Calculated properties

At the PBE+D3 level, the (100) surface of NaZnP [P4/nmm] (10.0 Å film) shows a surface energy of 0.9 J/m².
According to GGA-PBEsol, the (001) surface plane of monoclinic Ni2GeSi [No. 11] (slab thickness = 17.0 Å) has a surface energy of 1.6 J/m².
According to PET-OMat-S (machine-learned potential), the (11-20) surface plane of trigonal SrGe2 [No. 164] (slab thickness = 8.4 Å) has a surface energy of 0.6 J/m².
According to r2SCAN meta-GGA, the (110) surface plane of monoclinic Ru2Cu3Al5 [No. 12] (slab thickness = 11.9 Å) (remark: doubtful: it includes the strain energy of another functional's geometry) has a surface energy of 1.9 J/m².
At the PET-OMat-S (machine-learned potential) level, the (110) surface plane of monoclinic WMoGe2Si2 [No. 12] (slab thickness = 6.0 Å) shows a surface energy of 1.7 J/m².
At the GGA-PBEsol level, the (100) surface plane of tetragonal BaCdAsF [No. 129] (slab thickness = 8.8 Å) shows a surface energy of 0.7 J/m².
According to GGA-PBEsol, the (110) surface of zinc-blende BeS [F-43m] (15.5 Å film) (remark: doubtful: it includes the strain energy of another functional's geometry) has a surface energy of 0.8 J/m².
At the r2SCAN meta-GGA level, the (11-20) surface of MgCd3S2Te2 [R3m] (8.7 Å film) (remark: doubtful: it includes the strain energy of another functional's geometry) shows a surface energy of 0.3 J/m².